DFT results

compound & space group & case & theory & net magnetic moment μ [μB per atom] \\
\hline
AgCo$_{3}$CuAl$_{3}$ & No. 99 & - & HSE06 & 0.65 \\
Co4Cu5Ni & P2/m & +1.6% uniaxial strain along [100], other dimensions held & EV93 & 0.74 \\
Co$_{4}$NiPt$_{4}$Cu & No. 8 & - & MVS & 1.00 \\
BiNiO$_{3}$ (bismuth nickel oxide) & No. 160 & - & MS-B86bl & 0.20 \\
Ca2FeO3Cl & P4/nmm & - & rev-vdW-DF2 & 0.59 \\
MnAl$_{2}$ & No. 123 & on the lattice of MnGa2 & SCAN & 0.62 \\
PrVOSe$_{2}$ & No. 12 & -1.5% biaxial strain in the (001) plane & optPBE-vdW & 0.80 \\
MnZn$_{2}$Al$_{6}$ & No. 190 & - & PBEsol+SOC & 0.14 \\
Ca$_{4}$AgTiN$_{2}$ & No. 38 & - & PBEsol & 0.38 \\
wolframite-type nickel(II) molybdate & - & -3% biaxial strain in the (001) plane, other dimensions held & r2SCAN & 0.33 \\
Sr$_{2}$Rh$_{4}$NiP$_{3}$ & No. 115 & +2% biaxial strain in the (100) plane & PBEsol & 0.05 \\
Sn$_{2}$MnSe$_{3}$S$_{3}$ & No. 8 & +1.5% biaxial strain in the (001) plane & HSE06 & 0.33 \\
NiRh$_{7}$Pd$_{2}$ & No. 5 & +1.6% biaxial strain in the (001) plane & HSE06 & 1.15 \\
CoPd4 & I4/m & spins alternating (110) planes & r2SCAN & 0.00 \\
FeCo3 & Pmmn & at 7.5 GPa & r2SCAN & 1.12 \\
Co2P2O7 & C2/m & spins 120° spiral & PBEsol & 0.00 \\
NbCo$_{4}$Pt & No. 216 & +3% biaxial strain in the (001) plane, other dimensions held & r2SCAN & 1.12 \\
NdNiAl2 & Cmcm & -2% uniaxial strain along [001] & PBEsol & 0.89 \\
TiMo$_{2}$TaO$_{8}$ & No. 187 & - & rev-vdW-DF2 & 0.05 \\
A-site-ordered spinel CuInCr$_{4}$Se$_{8}$ & - & spins up-up-down-down & LDA & 0.00 \\
Gd$_{2}$Mn$_{2}$O$_{7}$ & No. 12 & -3.6% uniaxial strain along [100] & PBEsol & 1.82 \\
Pt$_{3}$Ir$_{2}$Co$_{5}$ & No. 156 & - & PBEsol & 0.91 \\
Ni$_{3}$Pt$_{4}$Cu & No. 123 & - & MVS & 0.53 \\
NiMoF6 & R-3 & +2.4% uniaxial strain along [0001], other dimensions held & M06-SX & 0.00 \\